We ran GGA-PBEsol on antiperovskite Ca₃NSb and found that its lowest zone-center optical phonon frequency (negative if imaginary) is 109.5 cm⁻¹.
We ran GGA-PBEsol on BaHfN₂ [R3m] ((0001) biaxial strain, ε∥ = +2.4%, ε⊥ = 0) and found that its lowest zone-center optical phonon frequency (negative if imaginary) is 74.37 cm⁻¹ and its direction-averaged optical dielectric constant is 6.949.
We ran GGA-PBEsol on wurtzite CdTe [P6₃mc] (ε = +1.5% along [11̄00], all other strain components zero) and found that its lowest zone-center optical phonon frequency (negative if imaginary) is 28.40 cm⁻¹.
We ran GGA-PBE on B₂AsSb [P4̄m2] and found that its lowest zone-center optical phonon frequency (negative if imaginary) is 155.7 cm⁻¹.
We ran PET-OMat-S (machine-learned potential) on Mg₄Sn₃SiAs₈ [P3m1] and found that its lowest zone-center optical phonon frequency (negative if imaginary) is 17.27 cm⁻¹.
When ordered Ge₀.₅Si₀.₅O₂ [Cmmm] (+1.5% isotropic strain within the (001) plane) is calculated with GGA-PBE, the lowest zone-center optical phonon frequency (negative if imaginary) is 184.2 cm⁻¹.
We ran MACE-MPA-0 (machine-learned potential) on YSc₂InN₄ [P4mm] and found that its lowest zone-center optical phonon frequency (negative if imaginary) is 109.6 cm⁻¹.
When ordered Cd₀.₅Zn₀.₅O [R3m] is calculated with MACE-MPA-0 (machine-learned potential), the lowest zone-center optical phonon frequency (negative if imaginary) is 62.93 cm⁻¹.